First-principles data

formula, system, theory, remark, coadsorption energy of the two molecules before reaction (negative = bound) [eV], reaction energy from the separated reactants to the separated products [eV], "reaction energy from the separated reactants to the adsorbed products, before desorption [eV]", energy change on desorption of both gaseous products [eV]
hydroxylated α-cristobalite SiO₂(101) surface with a single-silanol density of 4.9 OH/nm², "etch step (*O)3Si(OH) + HF(g) + MeOH(g) → (*O)3SiF + CH3OH(g) + H2O(g) (HF replacing OH, with MeOH as the proton's relay), 1.63 nm² cell", HSE06-D3(BJ)//r²SCAN+rVV10, not checked against measurements, -1.36, -0.32, -1.37, 1.06